DFT results

Calculations on ordered Ba₀.₇₅Ca₀.₂₅Se (Cmmm) with SCAN+rVV10 yield a formation enthalpy of -2.3 eV/atom.

Calculations on Cu₃Sc₃SiSe₈ (P4̄) with optPBE-vdW yield a formation enthalpy of -0.9 eV/atom.

With DFT-r2SCAN, we obtain for Hf₂TiRh₃Ni₂B (Amm2) a formation enthalpy of -0.8 eV/atom.

Calculations on Hf₃Se₂S₃Te (P1) with r²SCAN+rVV10 (remark: doubtful: it includes the strain energy of another functional's geometry) yield a formation enthalpy of -1.6 eV/atom.

With DFT-PBEsol, we obtain for MgAgBi (P63mc) a formation enthalpy of -0.1 eV/atom.

Calculations on ordered In₀.₂₅Al₀.₇₅Sb₀.₇₅As₀.₂₅ (P3m1) with PET-OMat-S (machine-learned potential) yield a formation enthalpy of -0.2 eV/atom.

With DFT (LDA), we obtain for Y₂HfGa₅ (I4mm) a formation enthalpy of -0.6 eV/atom.

With DFT-HSE06, we obtain for ZrMoGe₂Si₂ (C2/m) (remark: doubtful: it includes the strain energy of another functional's geometry) a formation enthalpy of -0.3 eV/atom.

With DFT-HSE06, we obtain for YCu₂Sn (Fm3̄m) a formation enthalpy of -0.4 eV/atom.

With rVV10, we obtain for MoNi (Pmma) a formation enthalpy of 0.0 eV/atom.

With DFT-PBEsol, we obtain for ordered Sr₃Al₂As₂.₅P₁.₅ (P1) a formation enthalpy of -1.0 eV/atom.

Calculations on TiNi₂Pb (Fm3̄m) with MACE-MPA-0 (machine-learned potential) yield a formation enthalpy of -0.1 eV/atom.

Calculations on Sc₃In₃GaN₇ (R3m) with DFT (LDA) (remark: doubtful: it includes the strain energy of another functional's geometry) yield a formation enthalpy of -1.1 eV/atom.

Calculations on CaRhGeSi₂ (I4mm) with DFT-r2SCAN yield a formation enthalpy of -0.6 eV/atom.

Calculations on Sc2N (R-3m) with r²SCAN+rVV10 (remark: doubtful: it includes the strain energy of another functional's geometry) yield a formation enthalpy of -1.5 eV/atom.

With DFT-PBEsol, we obtain for BeHg₄Te₅ (I4̄) a formation enthalpy of -0.2 eV/atom.

Calculations on WPtRh (I4mm) with r²SCAN+rVV10 yield a formation enthalpy of -0.2 eV/atom.

Calculations on NaIrTe₂ (P6₃/mmc) with SCAN (remark: doubtful: it includes the strain energy of another functional's geometry) yield a formation enthalpy of -0.6 eV/atom.

With DFT (LDA), we obtain for NaCaBi (F-43m) a formation enthalpy of -0.7 eV/atom.

Calculations on In₂Ga₃P₃Se₃ (Pmm2) with MS0 yield a formation enthalpy of -0.5 eV/atom.

Calculations on Rb₂ZrBr₅I (I4mm) with DFT-r2SCAN yield a formation enthalpy of -1.9 eV/atom.

Calculations on CaIrRuSi₂ (I4̄m2) with DFT-PBEsol yield a formation enthalpy of -0.9 eV/atom.

With DFT-HSE06, we obtain for ordered K₁.₅Na₀.₅O (P4̄m2) a formation enthalpy of -1.0 eV/atom.

Calculations on Nb₂AlC (R3m) with OFR2 yield a formation enthalpy of -0.6 eV/atom.